compound  space group  case  method  remark  result  experiment
orthorhombic HfZrTiN<sub>3</sub> (hafnium zirconium titanium nitride)  Imm2  -0.8% uniaxial strain along [100]  r2SCAN meta-GGA  -  lattice constant a 3.135 Å; lattice constant b 4.470 Å; lattice constant c 9.502 Å; density 8.969 g/cm³; mean distance to the nearest neighbour 2.199 Å; shortest distance from Zr to its first shell of neighbours 2.235 Å  -
fluorite-type GeO<sub>2</sub>  -  -  r2SCAN meta-GGA  doubtful: it includes the strain energy of another functional's geometry  formation energy -1.1 eV/atom  GeO2 (phase not stated): formation enthalpy -580 kJ/mol (298 K)
orthorhombic ordered Zr<sub>0.25</sub>Ti<sub>0.75</sub>Si  Cmc2<sub>1</sub>  -1.5% biaxial strain in the (100) plane  r2SCAN meta-GGA  -  volume 15 Å³/atom  -
Co  Fm-3m  at 20 GPa  r2SCAN meta-GGA  doubtful  magnetic moment 1.8 μB/atom  Co (close-packed cubic, Fm-3m) at ambient pressure: saturation moment per atom 1.7 μB
2H-CuAlO<sub>2</sub>  P6<sub>3</sub>/mmc  at 3 GPa  HSE06 hybrid DFT  -  computed smallest direct gap 3.980 eV  -
CaSrTi2O6  Amm2  -3% biaxial strain in the (001) plane  r2SCAN meta-GGA  -  volume 11 Å³/atom  -
Pb2Zr2Ni3O8  I4/mmm  -  MACE-MPA-0 (machine-learned potential)  doubtful: it relaxed to a cell whose proportions differ from the given one's by over 8%  volume 16 Å³/atom  -
trigonal ordered Sn<sub>0.25</sub>Si<sub>0.75</sub>  P3m1  +3.6% uniaxial strain along [1-100]  DFT-LDA  -  lowest optical phonon at the zone centre (negative if imaginary) 70.50 cm⁻¹  -
monoclinic HfTaNb<sub>2</sub>C<sub>4</sub> (hafnium tantalum niobium carbide)  C2/m  -1% biaxial strain in the (001) plane  DFT (PBEsol)  -  volume 11 Å³/atom  -
trigonal NbNBr  P3m1  -  PBE+D3(BJ)  -  density of states within about 0.2 eV of the Fermi level 1.088 states/eV per atom  -
SnBr4  P21/c  -  r²SCAN+D3(BJ)  -  electron effective mass 0.73 m_e  -
rhombohedral ordered Sc<sub>0.8</sub>Ga<sub>0.2</sub>N  R3m  -  PET-MAD-S 1.6+D3(BJ) (machine-learned potential)  -  shear modulus (Hill average) 50.07 GPa; Young's modulus (Hill average) 134.9 GPa; elastic constant C11 236.2 GPa; elastic constant C12 107.2 GPa; elastic constant C13 93.84 GPa; elastic constant C33 264.6 GPa  -
Na8InHg3Pb4  P-6m2  -  r2SCAN meta-GGA  -  density of states within about 0.4 eV of the Fermi level 0.264 states/eV per atom  -
monoclinic Al-Co-Ni compound AlCo<sub>2</sub>Ni  P2<sub>1</sub>/m  -  DFT (PBEsol)  -  formation energy -0.2 eV/atom  -
cubic SnTiO3  Pm-3m  -  r2SCAN meta-GGA  -  computed smallest direct gap 1.373 eV  -
hexagonal Na-Hg compound NaHg<sub>2</sub>  P6/mmm  -  DFT (PBEsol)  -  lattice constant a 5.065 Å; lattice constant c 3.152 Å; density 10.06 g/cm³; mean distance to the nearest neighbour 3.000 Å  a = 5.029, c = 3.23 Å (modified AlB2 type), density 9.94 g/cm³ (modified AlB2 type)